r2SCAN with independent particles and HSE06's gap, where absorption reaches 1 per μm run on O3 Ra1 Zr1 (Pm3̄m) (remark: by direct transitions alone, 0.18 eV above the indirect gap) finished: photon energy at which absorption reaches 1 per μm = 4.87 eV
r2SCAN+rVV10, from the Fermi surface run on MoPd2 (Immm) finished: mean plasma frequency = 5.71 eV
r2SCAN+rVV10 with the gap of HSE06, with independent particles run on wurtzite zinc monoselenide (P6₃mc) finished: highest principal refractive index at 1550 nm = 2.48
r2SCAN+rVV10 run on Cu2 Li1 O2 (Pnma) finished: volume = 9.9 Å³ per atom